DFT results

Crystal; System; Method; Remark; Result
antipolar Pbca Hf0.5Zr0.5O2 (100) slab in vacuum (6 cation layers); indexed on a 10.0 × 5.2 × 5.1 Å cell, Hf and Zr in alternate planes, 2×1 cell, bare; r2SCAN+rVV10; "the same calculation in HSE06 missed its lab check; the k-mesh can miss a band edge"; ionization energy (IE) from the bulk VBM to the mean vacuum level of the two faces 8.51 eV
MoH2 + H⁺ + 2e⁻ channel in the electron ionization of gas-phase MoH3; -; B2GP-PLYP-D3(BJ)//ωB97X-D3(BJ); not checked against measurements; thermochemical threshold Eth(0 K) 15.95 eV
reaction IrO(chd)* → Ir(chd)* + O* on Ir(211); chd: 1,3-cyclohexadiene; rev-vdW-DF2; "this method missed its lab check; the saddle has no imaginary mode on a rigid slab"; activation barrier relative to the adsorbed reactant 0.34 eV
gas-phase dissociative ionization e⁻ + MgCl(NMe2) → Mg(NMe2) + Cl⁺ + 2 e⁻; -; B2GP-PLYP-D3(BJ)//ωB97X-D3(BJ); not checked against measurements; thermochemical threshold Eth(0 K) 17.64 eV
solid Zr2(NMe2)8; molecular crystal, space group C2/c, 2 formula units per primitive cell, hypothetical packing copied from the Hf analogue; rev-vdW-DF2; "this method missed its lab check on differences between like compounds; melting and decomposition are ignored; this method overstates metal-organics' vapor pressures, on average over tenfold; a very soft mode may overstate the entropy and pressure; this functional's sublimation energies depend on the pseudopotentials"; "vapour pressure at -25 °C expressed as log₁₀(p/Pa) -1.0; vapour pressure at 25 °C expressed as log₁₀(p/Pa) 2.6; vapour pressure at 75 °C expressed as log₁₀(p/Pa) 5.1; T_sub at a vapor pressure of 1 Torr 290 K"
dual cation-doped m-Hf0.5Zr0.5O2 (P21/c) with Al on 12.5% and Ce on 6.25% of cation sites and charge-compensating vacancies on 3.12% of O sites; stress-free, one quasi-random Hf13Zr13Al4Ce2O62 cell; HSE; not checked against measurements; direction-averaged optical permittivity 4.30
AlMe2Cl adsorbed on θ-TaN(0001), with a full layer of NH in the places of the next N; coverage 1.12 per nm², intact; vdW-DF2; "not checked against measurements; an idealized termination; counts from the monomer, though the vapour can be largely dimers"; adsorption energy E_ads (negative = exothermic) -0.67 eV
SiH2Cl2(ads) → SiH2Cl(ads) + Cl(ads) on Si-terminated TaSi2(10-12); -; optB88-vdW//rev-vdW-DF2; not checked against measurements; energy of reaction with all species adsorbed separately -0.57 eV